MS-PBEl gives TaVPt<sub>6</sub> [Cmmm] ((001) in-plane biaxial strain of +2.4%) a volume of 15.4 Å3/atom.
PBEsol gives V<sub>6</sub>CuAu [Pm-3] a volume of 13.3 Å3/atom.
HSEsol gives V<sub>3</sub>Cu [Cmmm] (at 5 GPa) a volume of 12.1 Å3/atom.
mBEEF predicts that MgRhCuIn [Pmmm] has a volume of 15.5 Å3/atom.